At the r2SCAN+rVV10 shifted to the HSE06 gap level, C4HN7O3 (P21/c) shows an E$_{onset}$ (direct absorption, α = 1/μm) of 3.41 eV, a computed optical absorption onset relative to E$_{g}$ of 0.15 eV, an E$_{onset}$ (direct absorption, α = 10/μm) of 3.47 eV, a direct absorption coefficient at 589 nm of 0.00 per μm and an ideal solar cell efficiency for a 0.5 μm thick absorber with direct absorption only of 1.6 %.
At the r2SCAN+rVV10 shifted to the HSE06 gap level, NaCl·H$_{2}$O (No. 51) shows an E$_{onset}$ (direct absorption, α = 1/μm) of 6.65 eV, a computed optical absorption onset relative to E$_{g}$ of 0.08 eV, an E$_{onset}$ (direct absorption, α = 10/μm) of 7.26 eV, a direct absorption coefficient at 589 nm of 0.00 per μm and an ideal solar cell efficiency for a 0.5 μm thick absorber with direct absorption only of 0.0 %.
According to r2SCAN+rVV10 shifted to the HSE06 gap, C$_{12}$H$_{12}$Cl$_{3}$N$_{2}$Sb (No. 2) has an E$_{onset}$ (direct absorption, α = 1/μm) of 3.93 eV, a computed optical absorption onset relative to E$_{g}$ of 0.25 eV, an E$_{onset}$ (direct absorption, α = 10/μm) of 4.87 eV, a direct absorption coefficient at 589 nm of 0.00 per μm and an ideal solar cell efficiency for a 0.5 μm thick absorber with direct absorption only of 0.3 %.
At the r2SCAN shifted to the HSE06 gap level, CsSbF$_{6}$ (No. 148) shows an E$_{onset}$ (direct absorption, α = 1/μm) of 8.20 eV, a computed optical absorption onset relative to E$_{g}$ of 0.35 eV, an E$_{onset}$ (direct absorption, α = 10/μm) of 8.52 eV, a direct absorption coefficient at 589 nm of 0.00 per μm and an ideal solar cell efficiency for a 0.5 μm thick absorber with direct absorption only of 0.0 %.
At the r2SCAN shifted to the HSE06 gap level, BaAu$_{2}$O$_{4}$ (No. 88) shows an E$_{onset}$ (direct absorption, α = 1/μm) of 3.18 eV, a computed optical absorption onset relative to E$_{g}$ of 0.08 eV, an E$_{onset}$ (direct absorption, α = 10/μm) of 4.10 eV, a direct absorption coefficient at 589 nm of 0.00 per μm and an ideal solar cell efficiency for a 0.5 μm thick absorber with direct absorption only of 2.5 %.
At the r2SCAN+rVV10 shifted to the HSE06 gap level, C$_{24}$H$_{32}$CuN$_{4}$O$_{6}$ (No. 2) shows an E$_{onset}$ (direct absorption, α = 1/μm) of 4.32 eV, a computed optical absorption onset relative to E$_{g}$ of 0.41 eV, an E$_{onset}$ (direct absorption, α = 10/μm) of 5.40 eV, a direct absorption coefficient at 589 nm of 0.00 per μm and an ideal solar cell efficiency for a 0.5 μm thick absorber with direct absorption only of 0.0 %.
At the r2SCAN+U shifted to the HSE06 gap level, Na$_{3}$Ga$_{3}$VO$_{8}$ (No. 12) shows an E$_{onset}$ (direct absorption, α = 1/μm) of 3.15 eV, a computed optical absorption onset relative to E$_{g}$ of 0.18 eV, an E$_{onset}$ (direct absorption, α = 10/μm) of 4.56 eV, a direct absorption coefficient at 589 nm of 0.00 per μm and an ideal solar cell efficiency for a 0.5 μm thick absorber with direct absorption only of 1.0 %.
According to r2SCAN shifted to the HSE06 gap, Sm(OH)2Cl (Pnma) (remark: 4f levels left out) has an E$_{onset}$ (direct absorption, α = 1/μm) of 6.85 eV, a computed optical absorption onset relative to E$_{g}$ of 0.67 eV, an E$_{onset}$ (direct absorption, α = 10/μm) of 7.19 eV, a direct absorption coefficient at 589 nm of 0.00 per μm and an ideal solar cell efficiency for a 0.5 μm thick absorber with direct absorption only of 0.0 %.
According to r2SCAN+rVV10 shifted to the HSE06 gap, RaGdCl$_{5}$ (No. 15) has an E$_{onset}$ (direct absorption, α = 1/μm) of 5.42 eV, a computed optical absorption onset relative to E$_{g}$ of 0.15 eV, an E$_{onset}$ (direct absorption, α = 10/μm) of 7.25 eV, a direct absorption coefficient at 589 nm of 0.00 per μm and an ideal solar cell efficiency for a 0.5 μm thick absorber with direct absorption only of 0.0 %.
At the r2SCAN+U shifted to the HSE06 gap level, Ca$_{5}$FeO$_{6}$ (No. 12) shows an E$_{onset}$ (direct absorption, α = 1/μm) of 4.53 eV, a computed optical absorption onset relative to E$_{g}$ of 1.11 eV, an E$_{onset}$ (direct absorption, α = 10/μm) of 5.20 eV, a direct absorption coefficient at 589 nm of 0.00 per μm and an ideal solar cell efficiency for a 0.5 μm thick absorber with direct absorption only of 0.0 %.
At the r2SCAN shifted to the HSE06 gap level, NaCaAlF$_{6}$·H$_{2}$O (No. 14) shows an E$_{onset}$ (direct absorption, α = 1/μm) of 9.20 eV, a computed optical absorption onset relative to E$_{g}$ of 0.10 eV, an E$_{onset}$ (direct absorption, α = 10/μm) of 10.23 eV, a direct absorption coefficient at 589 nm of 0.00 per μm and an ideal solar cell efficiency for a 0.5 μm thick absorber with direct absorption only of 0.0 %.
According to r2SCAN shifted to the HSE06 gap, Y$_{3}$AlO$_{6}$ (No. 36) has an E$_{onset}$ (direct absorption, α = 1/μm) of 6.51 eV, a computed optical absorption onset relative to E$_{g}$ of 0.43 eV, an E$_{onset}$ (direct absorption, α = 10/μm) of 6.70 eV, a direct absorption coefficient at 589 nm of 0.00 per μm and an ideal solar cell efficiency for a 0.5 μm thick absorber with direct absorption only of 0.0 %.